alpha-quartz SiO2 (P3221), Sc_Si, charge 0, spin 1/2, about C1 symmetry, nucleus: O with 1 Si at 1.59 Å and 1 Sc at 1.91 Å, 2.94 Å from the atom with the most spin / HSE (remark: HSE06, which gave the structure, may spread the hole too far; the sign means little, as η is near 1) / eQV_zz/h at the ¹⁷O nucleus 2.25 MHz / quadrupolar asymmetry parameter η_Q 1
m-HfO2, N_O–N_O center, charge +3, spin 1/2, on the O site with 3 Hf at a mean 2.08 Å and the O site with 3 Hf at a mean 2.08 Å, about C1 symmetry, nucleus: O with 4 Hf at 2.09 to 2.35 Å, 2.71 Å from the atom with the most spin / r2SCAN on HSE06 geometries / eQV_zz/h at the ¹⁷O nucleus 0.73 MHz / ∫(ρ↑ − ρ↓) dV over the atom's Voronoi cell 0.010 electrons
sapphire (Al2O3), C_O, charge 0, spin 1, about C2 symmetry, nucleus: O with 4 Al at 1.86 to 1.95 Å, 2.91 Å from the atom with the most spin, mean of 2 alike / r2SCAN on HSE06 geometries / eQV_zz/h at the ¹⁷O nucleus 2.25 MHz / ∫(ρ↑ − ρ↓) dV over the atom's Voronoi cell 0.013 electrons